Computed values

According to DFT-r2SCAN, interstitial Co in zinc-blende ZnS (F-43m) (remark: a lower state may be missing) has a Co site-projected magnetic moment inside the PAW augmentation sphere, defect charge 0 of 1.09 Bohr magnetons.
According to DFT-r2SCAN, Co on In's site in InAlP2 (P-4m2) has a Co site-projected magnetic moment inside the PAW augmentation sphere, defect charge -1 of 2.25 Bohr magnetons and a Co site-projected magnetic moment inside the PAW augmentation sphere, defect charge -2 of 1.75 Bohr magnetons.